1. AgIn3Ti12 (#123): mBEEF density of states within about 0.4 eV of the Fermi energy 1.263 states/eV per atom
2. Ca2Ir3V (#194), neutral vanadium vacancy defect, periodic cell with 36 atoms: AM05 density of states within about 0.4 eV of the Fermi energy 0.743 states/eV per atom
3. Hf2Mo3N6Ti (#1), neutral Ti antisite on the Mo site (site 2 of 3), periodic cell with 36 atoms: r²SCAN density of states within about 0.4 eV of the Fermi energy 0.306 states/eV per atom
4. InPd14Zr (#123), neutral Pd vacancy defect (site 2 of 5), periodic cell with 32 atoms: r²SCAN density of states within about 0.4 eV of the Fermi energy 0.964 states/eV per atom
5. Sc2YZn (#99): r2SCAN+SOC density of states within about 0.4 eV of the Fermi energy 1.283 states/eV per atom
6. Co3Cu2Y (#191), Fe replacing Co, 1/18 substitution: HSE06 density of states within about 0.4 eV of the Fermi energy 0.288 states/eV per atom, spin polarisation of the electronic states near the Fermi level 6.23 %, cell spin magnetic moment 28.71 Bohr magnetons, largest atomic spin magnetic moment 3.233 Bohr magnetons
7. Ca2PdZn7 (#115): AM05 (remark: doubtful) density of states within about 0.4 eV of the Fermi energy 0.391 states/eV per atom
8. TaTi2Zn6 (#191): r2SCAN+SOC density of states within about 0.4 eV of the Fermi energy 0.620 states/eV per atom